DFT results

crystal & space group & method & r2SCAN electron-phonon coupling constant λ at a doping of 0.1 electrons per atom & r2SCAN logarithmically averaged phonon energy ħω_log with 0.1 added electrons per atom [meV] & anisotropic Tc at a doping of 0.1 electrons per atom (r2SCAN) [K] & Tc at 0.1 e/atom electron doping (r2SCAN) [K] \\
\hline
orthorhombic palladium disulfide & Pbca & r²SCAN & 0.50 & 18.8 & 2.4 & 2.2 \\